DFT results

Task: estimate the HSE06 result for M'-lutetium orthotantalate (P2/c, monoclinic) (in the InTaO4 lattice).
Answer: calculated bandgap energy 5.9 eV

Q: What does r2SCAN give for KCuO (Cmcm, orthorhombic)?
A: The CBM effective mass is 1.07 m_e.

Q: What does r2SCAN give for Sr2CaIn2As4 (C2/m)?
A: The CBM effective mass is 0.33 m_e.

Q: What does LDA give for CaMgSn2O6 (Imm2) (remark: doubtful: it includes the strain energy of another functional's geometry)?
A: The E_mix (ref. CaSnO3 and MgSnO3, both Imma) is 12.46 meV atom⁻¹.

Task: estimate the PBEsol result for Zn4CdS3Se2 (I4mm, tetragonal).
Answer: atomic volume 19 Å3/atom

Q: What does SevenNet-l3i5 (machine-learned potential) give for Er2SbO2 (I4/mmm, tetragonal) (in the La2SbO2 lattice) (remark: without LO-TO splitting)?
A: The highest phonon wavenumber at q = 0 (without LO–TO splitting) is 416 cm-1.

Task: estimate the r2SCAN result for SrMg2Sb2 (P-3m1, trigonal).
Answer: maximum phonon frequency at Γ (simulation cell) 252.3 cm-1

Q: What does r2SCAN+rVV10 give for KVOBr3Cl (P1)?
A: The formation enthalpy is -1.7 eV per atom.

Q: What does PET-OMat-S (machine-learned potential) give for TlCu2Bi (Pmmn, orthorhombic)?
A: The atomic volume is 21 Å3/atom.

Q: What does PET-MAD-S 1.6 (machine-learned potential) give for TaWPd2 (P4mm, tetragonal)?
A: The formation enthalpy is -0.1 eV per atom.

Task: estimate the PBEsol result for YMn2O6 (P-31m, trigonal).
Answer: K0 174 GPa

Task: estimate the rVV10 result for NaAcSbH (P-6m2, hexagonal) (under uniaxial strain of +2% in the [0001] direction) (remark: without LO-TO splitting).
Answer: highest phonon wavenumber at q = 0 (without LO–TO splitting) 761 cm-1

Task: estimate the r2SCAN result for BaGaGeF (P4/nmm, tetragonal).
Answer: formation enthalpy -1.8 eV per atom

Q: What does TPSSh give for BeCdO2 (I-42d) (at 6 GPa)?
A: The calculated lowest direct band-gap energy E_dir is 2.487 eV.

Task: estimate the HISS result for HfRuVSi2 (I-4m2, tetragonal) (remark: doubtful).
Answer: K0 192 GPa

Task: estimate the r2SCAN+rVV10 result for W3Cr (Cmmm, orthorhombic).
Answer: DOS within ~0.2 eV of EF 0.497 states/eV per atom and Fermi-surface average of vF 6.261 10⁵ m/s

Q: What does GAM give for CaCdAsH (P6_3mc, hexagonal) (under uniaxial strain of +1% in the [11-20] direction)?
A: The minimum optical phonon frequency ω_min at the Γ point (imaginary modes negative) is 52.15 cm-1.

Q: What does HSE06 give for TaW2Mo (Immm, orthorhombic)?
A: The minimum optical phonon frequency ω_min at the Γ point (imaginary modes negative) is 158.2 cm-1.

Task: estimate the r2SCAN result for Pb2ZrTaO6 (R3m, rhombohedral).
Answer: atomic volume 14 Å3/atom

Task: estimate the SevenNet-l3i5 (machine-learned potential) result for CsNa2ScP2O8 (P-3m1).
Answer: K0 66 GPa

Q: What does r2SCANh give for Mg2Zn3Se4Te (R3m)?
A: The calculated bandgap energy is 1.7 eV.

Q: What does r2SCAN give for BaCaOTe (P63mc)?
A: The static εr is 11.

Task: estimate the DD-r2SCANH result for InGaAlAs3 (Imm2, orthorhombic).
Answer: calculated lowest direct band-gap energy E_dir 1.396 eV

Task: estimate the vdW-DF-C09 result for SrLaAgSSe2 (Cmcm, orthorhombic).
Answer: hole eff. mass (directional harmonic avg.) 0.771 m_e